Computed values

B1WC predicts that GaScInN3 [Cc] (remark: doubtful: it includes the strain energy of another functional's geometry) has an excess enthalpy over a mechanical mixture of Imm2 GaIn₂N₃ and Imm2 GaSc₂N₃ of -6.784 meV/atom.